## C on O's site near the interface of amorphous HfO2 on amorphous InGa3Zn2O8, 1.9 Å into the amorphous InGa3Zn2O8 from interface 1
TASK results
remark: one site in one model; shallow levels aren't counted; includes a wider rearrangement of the stack
stable defect charge at EF − EV = 0, with EV that of a-InGa3Zn2O8: 6 e
stable charge state at the CBM of amorphous InGa3Zn2O8: -2 e